{"formula": "Na3GaS3", "sg": "P21/c", "case": "at 300 K", "xc": "r2SCAN", "frequency below which heat is carried (50%) [cm-1]": 35, "frequency below which heat is carried (90%) [cm-1]": 157}
{"formula": "ferroelectric RbH2PO4", "sg": "No. 43", "xc": "r2SCAN", "highest phonon frequency [cm-1]": 2637, "highest longitudinal phonon frequency at gamma [cm-1]": 2633, "mean phonon frequency [cm-1]": 721, "Debye temperature of the mean phonon frequency [K]": 1384, "widest phonon gap [cm-1]": 1107, "zero point energy [meV/atom]": 134.1}
{"formula": "AgAl5Te8", "sg": "No. 111", "xc": "r2SCAN+rVV10", "remark": "without LO-TO splitting", "top optical phonon [cm⁻¹]": 366}
{"formula": "6R-CaGe2", "sg": "R-3m", "case": "electrons", "xc": "HSE06+SOC", "Seebeck coefficient at 300 K (doping 1e+18 per cm³) [μV/K]": -41, "Seebeck coefficient at 300 K (doping 1e+19 per cm³) [μV/K]": -41, "Seebeck coefficient at 300 K (doping 1e+20 per cm³) [μV/K]": -42, "Seebeck coefficient at 300 K (doping 1e+21 per cm³) [μV/K]": -37}
{"formula": "BaO2", "sg": "Cmce", "case": "electrons", "xc": "HSE06+SOC", "Seebeck coefficient at 900 K (doping 1e+18 per cm³) [μV/K]": -777, "Seebeck coefficient at 900 K (doping 1e+19 per cm³) [μV/K]": -578, "Seebeck coefficient at 900 K (doping 1e+20 per cm³) [μV/K]": -380, "Seebeck coefficient at 900 K (doping 1e+21 per cm³) [μV/K]": -185}
{"formula": "Ag2BeSiSe4", "sg": "No. 82", "case": "conduction electrons", "xc": "r2SCAN+SOC", "highest power factor over relaxation time (with a coefficient of at least 100 microvolt per K, 300 K) [×10¹⁰ W/(m K² s)]": 1.7, "highest power factor over relaxation time (with a coefficient of at least 100 microvolt per K, 600 K) [×10¹⁰ W/(m K² s)]": 4.5, "highest power factor over relaxation time (with a coefficient of at least 100 microvolt per K, 900 K) [×10¹⁰ W/(m K² s)]": 12}
{"formula": "YInS3", "sg": "P21/m", "xc": "r2SCAN+rVV10", "rms displacement at 298 K (S, a) [Å]": 0.124, "rms displacement at 298 K (S, b) [Å]": 0.106, "rms displacement at 298 K (S, c) [Å]": 0.131}
{"formula": "W2MoSe2S4", "sg": "No. 156", "xc": "r2SCAN and r2SCAN+rVV10", "remark": "signs depend on the cell's orientation", "ions' part of the Pockels coefficient (r33) [pm/V]": 0.00, "ions' part of the Pockels coefficient (r51) [pm/V]": -0.04, "ions' part of the Pockels coefficient (r13) [pm/V]": 0.00, "ions' part of the Pockels coefficient (r22) [pm/V]": 0.04}
{"formula": "Zn2GeF6", "sg": "No. 162", "case": "hole transport", "xc": "HSE06+SOC", "Seebeck coefficient at 300 K (doping 1e+18 per cm³) [μV/K]": 565, "Seebeck coefficient at 300 K (doping 1e+19 per cm³) [μV/K]": 368, "Seebeck coefficient at 300 K (doping 1e+20 per cm³) [μV/K]": 182, "Seebeck coefficient at 300 K (doping 1e+21 per cm³) [μV/K]": 58}
{"formula": "NdCuOTe", "sg": "No. 129", "case": "conduction electrons", "xc": "HSE06", "highest power factor over relaxation time (300 K) [×10¹⁰ W/(m K² s)]": 22, "highest power factor over relaxation time (600 K) [×10¹⁰ W/(m K² s)]": 51, "highest power factor over relaxation time (900 K) [×10¹⁰ W/(m K² s)]": 77}
{"formula": "SrGeOSe2", "sg": "No. 19", "xc": "r2SCAN", "static permittivity": 10}
{"formula": "VRuAs", "sg": "No. 216", "xc": "r2SCAN", "remark": "signs depend on the cell's orientation", "electrons' part of the Pockels coefficient (r41) [pm/V]": -0.14}
{"formula": "BaTe3", "sg": "No. 113", "case": "conduction electrons", "xc": "HSE06+SOC", "Seebeck coefficient at 600 K (doping 1e+18 per cm³) [μV/K]": -588, "Seebeck coefficient at 600 K (doping 1e+19 per cm³) [μV/K]": -392, "Seebeck coefficient at 600 K (doping 1e+20 per cm³) [μV/K]": -213, "Seebeck coefficient at 600 K (doping 1e+21 per cm³) [μV/K]": -90}
{"formula": "molybdite (MoO3)", "case": "at 600 K", "xc": "r2SCAN+rVV10", "median free path (heat carriers) [nm]": 5.2, "median speed (heat carriers) [km/s]": 3.3, "median lifetime (heat carriers) [ps]": 1.7}
{"formula": "LiLa2OsO6", "sg": "P21/c", "case": "at 300 K", "xc": "r2SCAN", "cubic forces at classical thermal displacements percent of harmonic": 16, "four phonon percent of heat carrying phonons scattering": 6, "tunnelling percent of conductivity": 11}
{"formula": "Li2Nb4O11", "sg": "No. 12", "case": "hole transport", "xc": "r2SCAN+SOC", "remark": "The holes are so heavy that they may hop rather than move in bands, which the calculation assumes", "highest power factor over relaxation time (300 K) [×10¹⁰ W/(m K² s)]": 13, "highest power factor over relaxation time (600 K) [×10¹⁰ W/(m K² s)]": 15, "highest power factor over relaxation time (900 K) [×10¹⁰ W/(m K² s)]": 15}